formula	symmetry	case	functional	remark	result	observed
ordered SnS1.5Te0.5	P3m1, No. 156	Sn_i× center, 24-atom simulation cell	r2SCAN+D3(BJ)	-	maximum change in position of a host atom 0.216 Å	-
Y4AgIn	P4/mmm, No. 123	Pt_Ag center, sublattice concentration 1/4	r2SCAN	-	N(E) within ~0.4 eV of E_F 1.117 states/eV per atom	-
Ba2SrCa	P4mm	(110) surface, 13.5 Å film	HSE06	doubtful: it includes the strain energy of another functional's geometry	surface energy γ 0.36 J/m^2	-
Ca2LaZn3	P4/mmm	(110) surface, 10.2 Å film	HSE06	-	N(E) within ~0.2 eV of E_F 0.701 states/eV per atom	-
MgCu2GeSe4(100)	I-42m, No. 121	d_slab = 8.6 Å	PBEsol+D3	-	IP 5.17 eV	-
TiWMoAl9	Fmm2, No. 42	V_Al× center (next to 8 Al, 1 Mo, 1 Ti and 2 W), 36-atom simulation cell	r2SCAN	-	N(E) within ~0.4 eV of E_F 0.238 states/eV per atom	-
FeB2O4	C2/c, No. 15	-	r2SCAN	not the ground state	max. atomic spin moment m_s 3.617 μ_B	-
W2Nb2VCr3C6	Pm	-	MACE-MPA-0 (machine-learned potential)	-	atomic volume 10.6 Å³/atom	-
ordered Mg1.5Zn0.5SnO4	Imm2, No. 44	V_O× center (next to 3 Mg and 1 Sn), 28-atom simulation cell	HSE06	-	calculated maximum bandgap in the neighbourhood of the Fermi energy 2.466 eV; calculated HOMO-LUMO gap 2.466 eV	-
MnFe2Co3	Cmmm, No. 65	-	r2SCAN	-	atomic volume 11.6 Å³/atom	-
Pd3Cd	Pm-3m, No. 221	-	r2SCAN	-	N(E) within ~0.4 eV of E_F 0.827 states/eV per atom	-
orthorhombic perovskite CaVO3	-	Bi_Ca center, sublattice concentration 1/8	HSE06	doubtful: it includes the strain energy of another functional's geometry	ΔE_sub 0.22 eV	-
monoclinic Ga2S3	Cc, No. 9	-	PBEsol	-	median optical transition energy E_med 5.745 eV	-
TaNiGa	P31m, No. 157	Sn_Ga center, sublattice concentration 1/9	r2SCAN	-	lattice parameter along the a axis 6.348 Å; lattice constant c 3.695 Å; average bond length at the dopant site (4 nearest neighbors) 2.492 Å; relative variation of the volume per atom 1.829 %	-
UMn4P2	P42/mnm	(001) surface, 8.9 Å film	HSE06	doubtful: it includes the strain energy of another functional's geometry	surface energy γ 2.88 J/m^2	-
MnC6N6H8O2	C2/m	neutral H vacancy (site 2 of 3), 46-atom cell	PBEsol+DMFT	-	largest lasting magnetic moment of any d shell in the paramagnetic regime 4.788 μ_B; largest instantaneous d-shell moment m_inst 4.809 μ_B	-
KIO<sub>3</sub>	R3c	Rb substitutional on K, substituted fraction x = 1/6	LDA	-	calculated maximum bandgap in the neighbourhood of the Fermi energy 2.852 eV; calculated HOMO-LUMO gap 2.852 eV	undoped KIO3 (P1): optical gap = 4.02 eV (single crystal, 298 K, optical absorption edge)
ZrP2O6F2	-	two-dimensional crystal	WC	-	IP 7.89 eV	-
Au2Ag3	C2/m	(001) surface, 4.5 Å film	HSE06	-	work function φ 4.36 eV	-
anticotunnite Mg2Si(010)	-	d_slab = 10.4 Å	r2SCAN	-	⟨d_NN⟩ 2.654 Å; distance between the top and bottom atomic planes of the slab 8.650 Å; min. internuclear distance 2.596 Å	-
WPd2Ag	P4/mmm, No. 123	-	HSE12s	-	calculated band-gap energy 0.00 eV	-
SrSn2As2(11-20)	R-3m, No. 166	d_slab = 6.3 Å	PBEsol	-	IP 3.85 eV	-
Mg3V2O8	R-3m	(0001) surface, 13.7 Å film	LDA+U	doubtful: it includes the strain energy of another functional's geometry	surface energy γ 1.86 J/m^2	-
SiC	P3m1, No. 156	Zn_Si center (site 4 of 5), sublattice concentration 1/20	HSE06	doubtful	calculated maximum bandgap in the neighbourhood of the Fermi energy 1.314 eV; net spin magnetic moment per cell 0.500 μ_B; max. atomic spin moment m_s 0.089 μ_B	undoped SiC (phase not stated): band gap = 3.2 eV